First-principles data

When monoclinic Ag2PbCl4 (#12) is calculated with r2SCAN+rVV10, the m_e* along b is 0.54 m₀, the conduction-band effective mass at 2° from the c axis is 1.2 m₀ and the effective electron mass at 2° to the a* axis is 1.2 m₀. When trigonal BaTiIrO6 (#149) is calculated with r2SCAN, the band gap pressure coefficient is -1.9 meV/GPa, the calculated band gap volume deformation potential is 0.17 eV, the calculated dE_g^dir/d ln V is 0.05 eV, the volume scaling exponent of the magnetic moment is 0.03 and the bulk modulus (K) is 92.7 GPa. We ran r2SCAN on rhombohedral MgIn3Ga3 (#148) and found that its Ga–Ga nearest-neighbor distance is 2.93 angstrom, its shortest In–Ga distance is 2.97 angstrom and its shortest Mg–Ga distance is 2.97 angstrom. When cubic Ni4BiSb12 (#204) is calculated with r2SCAN, the real dielectric function ε_1(633 nm) is -3.9 and the ε_2 at 633 nm is 28.